With r2SCAN meta-GGA, we obtain for Ce$_{2}$CuGe$_{6}$ in #38 an ω$_{p}$ of 2.65 eV, a root mean square (RMS) electron velocity on the Fermi surface of 3.51 ×10⁵ m/s, a bulk resistivity × electron mean free path of 29.4 ×10⁻¹⁶ Ω m², a lowest plasma frequency ω$_{p}$ of 1.76 eV, a maximum plasma frequency of 3.08 eV and a ρ$_{0λ}$ along the best axis of 22.2 ×10⁻¹⁶ Ω m².
Calculations on Mg$_{3}$Pd$_{2}$Pt$_{2}$ in #12 with r2SCAN meta-GGA yield a mean net atomic charge of Mg from Bader analysis of 1.60 e, a mean net atomic charge of Pd from Bader analysis of -1.10 e and a mean net atomic charge of Pt from Bader analysis of -1.30 e.
Calculations on Cm(NO$_{3}$)(SO$_{4}$)·3H$_{2}$O in #11 with r²SCAN+rVV10 yield an occupation n_2p per N atom of 1.8, an occupied N 2p band centre relative to the VBM of -8.41 eV, an occupation n_1s per H atom of 0.4, an occupied H 1s band centre relative to the VBM of -7.15 eV, a Cm 6d orbital occupancy per atom of 1.1 and a centre of the filled Cm 6d band with respect to the valence band maximum of -4.21 eV.
With r2SCAN meta-GGA, we obtain for Sc2TlP in R-3m a ⟨ε$_{2}$^inter⟩ (800–2500 nm) of 16.
Calculations on MgF2 in Imma with r2SCAN meta-GGA yield a distance to the convex hull of 161 meV atom⁻¹, an E$_{coh}$ of 4.83 eV/atom and a calculated density of 1.91 g/cc. As measured, MgF2 (P42/mnm) has a cohesive energy of 363.7 kcal/mol (298 K). As measured, MgF2 (sellaite, P42/mnm) has a density of 3.18 g/cm³.
With r2SCAN meta-GGA, we obtain for Y$_{3}$AuGa$_{3}$Ge$_{2}$ in #189 a bare intraband plasma frequency ħω_p of 3.64 eV, a lowest principal unscreened plasma frequency of 3.18 eV, a lowest volume plasmon energy E$_{p}$ of 14.68 eV, a solar absorptance of an opaque sample of 43 %, a daylight transmittance of a 10 nm film of 18 % and a width of the hyperbolic frequency range of 0.00 eV.
With HSE06 hybrid DFT, we obtain for Ir$_{2}$FeSi in #123 a calculated bandgap energy of 0.00 eV.
Calculations on Mg$_{5}$Pd$_{6}$Ga in #71 with r2SCAN meta-GGA yield an average atomic basin volume of magnesium from Bader analysis of 5.5 Å3, an average atomic basin volume of palladium from Bader analysis of 24.1 Å3 and an average atomic basin volume of gallium from Bader analysis of 13.5 Å3.
With r2SCAN meta-GGA, we obtain for CaCu2Si2 in P4/nmm an ω$_{p}$ of 5.97 eV, a root mean square (RMS) electron velocity on the Fermi surface of 8.14 ×10⁵ m/s, a bulk resistivity × electron mean free path of 11.5 ×10⁻¹⁶ Ω m², a lowest plasma frequency ω$_{p}$ of 5.43 eV, a maximum plasma frequency of 6.23 eV and a ρ$_{0λ}$ along the best axis of 10.4 ×10⁻¹⁶ Ω m².
With r²SCAN+rVV10, we obtain for Ba$_{2}$Pd$_{6}$BiSb in #12 a mean net atomic charge of Ba from Bader analysis of 1.35 e, a mean net atomic charge of Pd from Bader analysis of -0.46 e, a mean net atomic charge of Bi from Bader analysis of -0.04 e and a mean net atomic charge of Sb from Bader analysis of 0.12 e.
Calculations on La2Pt3Al9 in C2/c with r2SCAN meta-GGA yield a total spin magnetic moment with spin-orbit coupling of 0.64 μB per formula unit.
Calculations on Ba2Rh3AgSn4 in P-4m2 with r2SCAN meta-GGA yield an occupation n_5s per Sn atom of 1.5, a tin 5s band centre (filled states only, Fermi level at zero) of -7.48 eV, an occupation n_5p per Sn atom of 2.9 and a tin 5p band centre (filled states only, Fermi level at zero) of -2.60 eV.